Calculated properties

## GaTa3N6 in Cmc21
r2SCANh results
computed VBM–CBM gap: 1.91 eV

## trigonal CuSbTe2 in #156
HSEsol results
computed VBM–CBM gap: 0.78 eV

## monoclinic ThHf2O6 in #12
PBE0 results
computed VBM–CBM gap: 7.40 eV

## tetragonal CaCu2O4 in #88
r2SCANh results
computed VBM–CBM gap: 1.90 eV

## Ag2CuTaTe4 in P-42m
r²SCAN results
computed VBM–CBM gap: 1.36 eV

## orthorhombic PdBi in #63
r2SCAN+rVV10 results
computed VBM–CBM gap: 0.00 eV
experimental value: PdBi (orthorhombic, Cmc21): band gap = 0 eV (a metal, no gap)

## orthorhombic Si2ON2 in #44
HSE06 results
computed VBM–CBM gap: 6.41 eV

## YIrH6 in P3221
HSE06 results
computed VBM–CBM gap: 3.29 eV